[PBEsol] MnFe2Zn4 in R-3m, rhombohedral: single-crystal elastic constant C44 = 33.58 GPa, maximum spin magnetic moment on a single atom = 2.132 μB
[HSE06] Cs2KRbSe2 in P-4m2, tetragonal (remark: doubtful): hole eff. mass (directional harmonic avg.) = 2.189 mₑ
[PBEsol+SOC] Sr2AuCoSi2 in P-4m2, tetragonal (remark: not the ground state): electronic density of states near the Fermi level (within about 0.2 eV) = 0.683 states/eV per atom, maximum spin magnetic moment on a single atom = 1.043 μB, magnitude of the largest atomic orbital magnetic moment = 0.087 μB
[LAK] YLaIrZn in F-43m, cubic: cell volume per atom = 24 A^3/atom
[rVV10] copper(I) cyanide in P6mm, hexagonal, in the unit cell of AuCN (remark: without LO-TO splitting): highest phonon wavenumber at q = 0 (without LO–TO splitting) = 2069 cm^-1
[HSE06] CsKAg2ZrS4 in P2, monoclinic, (010) biaxial strain, ε∥ = +2.4%, ε⊥ = 0: calculated band gap = 2.8 eV
[PET-OMAD-S+D3(BJ) (machine-learned potential)] Tl2GaAl2N5 in I-4m2, tetragonal: ΔHf = -0.4 eV atom⁻¹
[HSE06] wolframite nickel tungstate, (010) biaxial strain, ε∥ = +1.5%, ε⊥ = 0 (remark: not the ground state): minimum optical phonon frequency ω_min at the Γ point (imaginary modes negative) = 87.92 cm^-1
[HSE06] GeSb2S2Te2 in R3m, rhombohedral: calculated band gap = 0.1 eV
[HSE06] Ba2CdAl2O6 in C2/m, monoclinic (remark: without LO-TO splitting): highest phonon wavenumber at q = 0 (without LO–TO splitting) = 929 cm^-1
[rev-vdW-DF2] K2ZnCdSTe2 in Cm, monoclinic (remark: doubtful: it includes the strain energy of another functional's geometry): enthalpy of mixing ΔH_mix from the C2/m end members K2Cd2STe2 and K2Zn2STe2 = 6.364 meV per atom
[PBEsol] Hf2Ta3Pt in R-3m: single-crystal elastic constant C33 = 320.9 GPa, single-crystal elastic constant C44 = 80.06 GPa, isotropic Poisson ratio (VRH) = 0.313, polycrystalline longitudinal sound velocity = 4.296 km/s, shear sound speed (polycrystalline) = 2.240 km/s, elastic-constant Debye temperature TD = 281.0 K
[PET-MAD-S 1.6 (machine-learned potential)] Ga6AlBi7 in R3m, rhombohedral: single-crystal elastic constant C44 = 20.27 GPa, isotropic Poisson ratio (VRH) = 0.268, polycrystalline longitudinal sound velocity = 3.264 km/s, shear sound speed (polycrystalline) = 1.838 km/s, elastic-constant Debye temperature TD = 191.5 K
[r2SCAN] Cu2Al3GaO8 in R-3m (remark: doubtful: the cell's symmetry or starting geometry may have kept it from a lower structure): cell volume per atom = 10 A^3/atom
[rVV10] SO2 in Aea2: calculated band gap = 2.4 eV
[PBEsol] YZrCu2Ga2 in P-6m2, hexagonal: single-crystal elastic constant C33 = 124.6 GPa, single-crystal elastic constant C44 = 59.19 GPa, direction-averaged Drude plasma frequency = 3.219 eV, ħω_p,ab = 3.357 eV, Drude ħω_p (c-axis component) = 2.921 eV, ⟨ρλ⟩ (orientational average) = 15.30 10⁻¹⁶ Ω m²
[HSE06+D3] solid hydrogen peroxide (HO) in P4_12_12, tetragonal, +0.8% biaxial strain parallel to (110): calculated band gap = 7.3 eV
[HSE06] Y3Bi5O4 in C2, monoclinic, in the unit cell of Y3Sc5O4: electronic density of states near the Fermi level (within about 0.4 eV) = 0.171 states/eV per atom
[HSE06] Zr2TaNbGe2 in Immm, orthorhombic, -1.5% biaxial strain parallel to (001): electronic density of states near the Fermi level (within about 0.2 eV) = 0.354 states/eV per atom, ΔE vs. the undeformed cell = 9.486 meV per atom, average in-plane stress (σxx + σyy)/2 (tensile > 0) = -5.551 GPa
[PET-MAD-S 1.6 (machine-learned potential)] CaMg2PdPt in Cmcm: minimum optical phonon frequency ω_min at the Γ point (imaginary modes negative) = 56.55 cm^-1
[r2SCAN] In2Ga3P3TeSe2 in Pmm2, orthorhombic: cell volume per atom = 25 A^3/atom
[r2SCAN+rVV10] SnGeSSe in R3m, rhombohedral, +1.5% biaxial strain parallel to (0001): calculated band gap = 0.4 eV
[HISS] NaBZrO4 in I-4, tetragonal: bulk modulus B = 57 GPa
[PBEsol] KTlPbI4 in Cm, monoclinic: ΔHf = -1.0 eV atom⁻¹